Computed values

- slab of Si(100)-(2×1) with each dimer atom capped by one H and 0.8 caps per nm² subsequently exchanged for Cl, recoil ejection of SiCl from the surface, center-of-mass impulse on SiCl along the outward normal, with its Si atom 1.94 Å below the highest atom and 3 Si-Si bonds to the substrate, cell area 1.18 nm², T = 0 K: r2SCAN molecular dynamics (remark: not checked against measurements) estimated asymptotic outward kinetic energy of SiCl for an initial recoil energy of 9.692 eV 0.34 eV, estimated asymptotic outward kinetic energy of SiCl for an initial recoil energy of 9.915 eV 0.63 eV, estimated asymptotic outward kinetic energy of SiCl for an initial recoil energy of 11.59 eV 2.76 eV